DFT results

| Crystal | Case | Method | Remark | NQCC C_Q for ¹⁷O [MHz] | Electric field gradient asymmetry parameter |
|---|---|---|---|---|---|
| low-density amorphous structure of InGaZnO4 at 4.75 grams per cubic centimetre | O atom (bonded to 2 Ga and 1 Zn; 3.65 Å from the defect) at an O vacancy holding two H (charge +2; as one H on metal and a hydroxyl; the missing O was bonded to 1 Ga and 2 Zn; nearest metals Ga at 1.8 Å, Zn at 2.5 Å, Zn at 2.8 Å, In at 3.1 Å and Ga at 3.7 Å) | r2SCAN meta-GGA | such values missed their lab check; a learned potential made the glass | 5.23 | 0.52 |